Computed values

| Formula | Space group | System | Method | Remark | Result |
|---|---|---|---|---|---|
| Na3Ca2TaO6 | Fddd | (001) surface, 9.8 Å film | PBEsol | - | ionization potential 3.83 eV |
| Cu4Zn2TiGeS8 | Pm | - | r2SCAN | - | onset of strong absorption (10 per μm) 1.640 eV; reflectance at 589 nm 31.51 %; refractive index at 589 nm 3.211; extinction coefficient at 589 nm 1.010; refractive index at 193 nm 2.233; extinction coefficient at 193 nm 1.395 |
| alpha-GeSe | Pnma | Sn substituting for Se, 1 in 16 | LDA | doubtful: it includes the strain energy of another functional's geometry | substitution energy 1.67 eV |
| Si4C | C2, monoclinic | P substitutional on Si (PSi) (site 4 of 5), 1 out of 32 | r2SCAN+D4+SOC | - | substitution energy 1.12 eV |
| Cd2Hg2SeTe3 | Pmm2 | Au substituting for Hg, 1 in 8 | PBEsol | - | substitution energy 0.77 eV |
| MgLa3Al2(110) surface | P4/mmm, tetragonal | t_film = 5.3 Å | PET-MAD-S 1.6 (machine-learned potential) | - | surface energy 0.89 J/m² |
| La2Ir3Ga | R-3m | neutral Ga vacancy, 24-atom cell | r2SCAN | - | mean outward shift of the defect site's first shell of neighbours 0.020 Å; largest shift of a host atom 0.115 Å |
| TaMo3 | Immm | - | LDA | - | density of states within about 0.4 eV of the Fermi level 0.515 states/eV per atom |